Calculated properties

DFT (r2SCAN) run on a-InGaZnO4 (cooling rate 3 K/ps), O atom (bonded to 1 In, 2 Ga and 1 Zn; 2.64 Å from the defect) at an O vacancy holding one H (charge -1; as H on metal; the missing O was bonded to 2 Ga and 2 Zn; nearest metals Zn at 1.3 Å, Zn at 1.6 Å, Ga at 2.3 Å, In at 2.8 Å and Ga at 3.2 Å) (remark: not checked against measurements; a learned potential made the glass; it may ionize in a larger cell; metals trap two of the electrons, and in HSE06 such forms are almost never as stable as charge +1; without the cell's charged background, about 0.2 eV higher per unit of positive charge; with the core hole its sign may differ) finished: initial-state ΔBE(O 1s) vs. the O mean in the defect-free film = 0.40 eV, initial-state ΔBE(O 1s) vs. the same atom without the defect = 0.25 eV